First-principles data

We ran HSE06 on C at the N position complexed with C at the N position (C_N–C_N) in wurtzite AlN (space group P63mc) (charge -1, spin 1/2, about Cs symmetry, nucleus: Al with 3 N at 1.89 to 1.92 Å and 1 C at 1.92 Å, 1.92 Å from the atom with the most spin, mean of 2 alike) and found that its quadrupole coupling constant CQ(²⁷Al) is -6.24 MHz, its electric field gradient asymmetry parameter is 0.63, its site spin magnetisation (Voronoi-cell integration) is 0.023 electrons, its s-orbital spin population in the atom's PAW sphere is 0.001 electrons, its l = 1 component of the spin population in the atom's PAW sphere is 0.007 electrons and its atomic d spin population ρd (PAW sphere) is 0.005 electrons.